DFT results

compound	space group	case	theory	remark	result
amorphous In-Ga mixed oxide with a molar In-to-Ga ratio of 2:1	-	O atom (bonded to 3 In; 3.39 Å from the defect) at an O vacancy holding one H (charge -1; as H on metal; the missing O was bonded to 1 In and 2 Ga; nearest metals In at 1.5 Å, Ga at 2.1 Å, Ga at 2.1 Å, In at 3.2 Å and Ga at 3.4 Å)	LAK on r2SCAN geometries	such values missed their lab check; a learned potential made the glass; the structure isn't a minimum in HSE06; it may ionize in a larger cell; metals trap two of the electrons, and in HSE06 such forms are almost never as stable as charge +1	oxygen-17 quadrupolar coupling C_Q 5.06 MHz
α-Al2O3	R-3c	C on Al's site next to a vacancy of O, net spin 0 μB at charge +1 and 1 μB at charge 0, in a metastable form at charge 0	r2SCAN + one-dimensional multiphonon theory with HSE06 coupling	one charge is never the lowest (negative U); other routes probably dominate; such values missed their lab check badly, and real capture can be far faster	direct multiphonon-emission cross section for valence-band hole capture at 300 K, q = 0 1.7e-23 cm²